Crystal; Space group; System; Functional; Remark; Result
gaseous TePhCl; -; name: chloro(phenyl)tellurium; binary-encounter-Bethe (BEB) theory on G0W0 levels//ωB97X-D3(BJ); not checked against measurements; "k_ion (Maxwellian electrons, k_BT = 2 eV) 1.1e-15 m³/s; k_ion (Maxwellian electrons, k_BT = 3 eV) 7.3e-15 m³/s; k_ion (Maxwellian electrons, k_BT = 5 eV) 4e-14 m³/s; k_ion (Maxwellian electrons, k_BT = 10 eV) 1.8e-13 m³/s"
HfO2/Si(001) interface with a nearby oxygen vacancy; -; 2.7 Å into the amorphous HfO2 from interface 1, the upper (001) face of Si against HfO2, total charge +1, reaction: H in the O vacancy → the vacancy + H on a nearby anion; r2SCAN; "one path at one site in one model; not checked against measurements"; "forward activation energy 2.71 eV; E_TS − E_FS 0.79 eV; reaction energy (negative = exothermic) 1.91 eV"
reaction Al(EtCp)Cl2* → AlCl2* + (EtCp)* on Al-terminated Ni2Al3(10-11); -; -; harmonic transition-state theory on rev-vdW-DF2; this method missed its lab check on barriers; "200 °C forward rate constant, log10(k/s⁻¹) 7.4; 300 °C forward rate constant, log10(k/s⁻¹) 8.1; 400 °C forward rate constant, log10(k/s⁻¹) 8.7; log10 of the reverse rate constant in s⁻¹ at 300 °C, per site at unit coverages 5.9; reactive sticking coefficient at 300 °C (log10) 0.0"
diamond cubic silicon; -; complex formed by a substitutional Ge dopant and a C interstitial defect, total magnetic moment 1 μB for q = +1 and 0 μB for q = 0; DD-r2SCAN + one-dimensional multiphonon theory with HSE06 coupling; "from an extrapolated curve; other routes probably dominate; such values missed their lab check badly, and real capture can be far faster"; hole capture cross section by direct multiphonon emission at room temperature for the defect in charge state 0 5e-16 cm²
In atom inserted into amorphous Y2O3; -; defect charge +2, E_F at mid-gap, mean over cells (lowest-energy site in each); DD-PBE0 on r2SCAN geometries; "not checked against measurements; a learned potential made the glass; the glass settled further in some cells"; solution energy relative to a free indium atom -1.51 eV
baddeleyite-type hafnia; -; complex formed by Al replacing Hf and Nb replacing Hf, charge +1, spin 1/2, about C1 symmetry, nucleus: Hf with 7 O at 2.03 to 2.32 Å, 2.32 Å from the atom with the most spin; DD-PBE0 on HSE06 geometries; "a lower, rearranged state exists; the isotropic part lacks core polarization"; "isotropic hyperfine coupling constant of ¹⁷⁷Hf -13.6 MHz; axial part (A∥ − A_iso)/2 of the ¹⁷⁷Hf hyperfine tensor -0.74 MHz"
reaction Ir(acac)3* → Ir(CH3C(O)CC(CH3)O)(acac)2* + H* on Ir(111) precovered with 3.7 CO per nm²; -; 1.61 nm² cell, acac: acetylacetonate; harmonic transition-state theory on RPBE//rev-vdW-DF2; "may be too fast, as any rise to the separated fragments isn't counted; the reactant is unbound in this method, so this means little"; "200 °C forward rate constant, log10(k/s⁻¹) 7.5; 300 °C forward rate constant, log10(k/s⁻¹) 8.5; 400 °C forward rate constant, log10(k/s⁻¹) 9.3"
wurtzite AlN; P63mc; Li on Al's site next to S on N's site, charge +2, spin 3/2, about C3v symmetry, nucleus: Al with 4 N at 1.85 to 1.94 Å and 1 Li at 2.58 Å, 1.94 Å from the atom with the most spin, mean of 3 alike; DD-PBE0 on HSE06 geometries; the ground state is unsure; "²⁷Al C_Q 8.69 MHz; net spin within the atom's Voronoi cell 0.005 electrons"
1T-HfSe2 monolayer, free-standing, with one top-side Se point vacancy and one Re atom; -; relaxed adsorption geometry, approach from above; r2SCAN+rVV10; -; "Bader charge on the Re atom -0.51 e; atomic moment of rhenium by Hirshfeld analysis 0.69 μ_B; total magnetisation 1 μ_B; nearest-neighbour Re–Hf distance 2.50 angstrom; nearest-neighbour Re–Se distance 2.61 angstrom"
hexacoordinate site on the (100) face of ScF3; -; ligand transfer F* + HCl → Cl* + HF, which hands Cl to a top Sc atom (originally bonded to 6 F), 1.62 nm² surface cell; r2SCAN+rVV10; -; "chlorine-scandium distance in the transition-state geometry, for the bond that forms 2.70 angstrom; hydrogen-fluorine distance in the transition-state geometry, for the bond that forms 1.51 angstrom; interatomic H-Cl distance in the activated complex (bond cleaved by the reaction) 1.35 angstrom; interatomic F-Sc distance in the activated complex (bond cleaved by the reaction) 2.50 angstrom; lower bound on the imaginary frequency of the transition state 109 cm^-1"
a-InGaZnO (In:Ga:Zn = 4:1:1); -; "O atom (bonded to 2 In and 1 Ga; 3.97 Å from the defect) at an O vacancy (charge +2; the missing O was bonded to 4 In; nearest metals In at 2.2 Å, In at 2.5 Å, In at 2.5 Å, In at 2.6 Å and In at 3.1 Å)"; r2SCAN; "not checked against measurements; a learned potential made the glass; without the cell's charged background, about 0.2 eV higher per unit of positive charge; with the core hole its sign may differ"; "O 1s BE shift (initial state only) vs. mean O BE of the defect-free film 0.56 eV; initial-state ΔBE(O 1s) vs. the same atom without the defect 0.21 eV"
a-InGaZnO (In:Ga:Zn = 10:1:1); -; O atom (bonded to 4 In at 2.13 to 2.35 Å), defect-free quenched configuration #6; HSE06 on r2SCAN geometries; "such values missed their lab check; a learned potential made the glass; the sign means little, as η is near 1"; ¹⁷O quadrupole coupling C_Q (eQV_zz/h) -3.72 MHz
niobium monocarbide (NbC); Fm-3m, No. 225; vacancy-assisted Ta migration, replacing niobium, with a niobium-site vacancy as its partner; r2SCAN; -; "Bader charge on Ta at the saddle point 1.92 e; μ(Ta) at the transition state 0 μ_B; V_rel (saddle point) 5.1 Å^3; d_min(Ta-C) at the TS 1.98 angstrom"
zinc blende gallium(III) arsenide; F-43m, No. 216; Pd replacing Ga, charge 0, spin 3/2, about Td symmetry, nucleus: As with 3 Ga at 2.45 Å and 1 Pd at 2.46 Å, 2.46 Å from the atom with the most spin, mean of 4 alike; DD-PBE0 on HSE06 geometries; "the ground state is unsure; the isotropic part lacks core polarization"; "⁷⁵As isotropic hfcc 60.8 MHz; b(⁷⁵As) (anisotropic hf term, A∥ = a + 2b) 24.5 MHz"
amorphous In-Zn mixed oxide with a molar In-to-Zn ratio of 1:5; -; "O atom (bonded to 1 In and 3 Zn; 3.10 Å from the defect) at an O vacancy (charge +2; the missing O was bonded to 2 In and 2 Zn; nearest metals In at 2.2 Å, Zn at 2.2 Å, In at 2.4 Å, Zn at 2.5 Å and Zn at 3.2 Å)"; r2SCAN; "not checked against measurements; a learned potential made the glass; the structure isn't a minimum in HSE06; without the cell's charged background, about 0.2 eV higher per unit of positive charge; with the core hole its sign may differ"; "O 1s BE shift (initial state only) vs. mean O BE of the defect-free film -0.03 eV; initial-state ΔBE(O 1s) vs. the same atom without the defect 0.04 eV"
monoclinic gallium(III) oxide; -; complex formed by C replacing O and Ge replacing Ga, charge 0, at a 3-fold site of O and a 4-fold site of Ga, C1 symmetry, local vibrational mode: the 2nd highest of 2; PBEsol at r2SCAN's lattice; "its lab check passed, but had no case like this; may lie within the host's longitudinal optical band"; harmonic frequency 834 cm^-1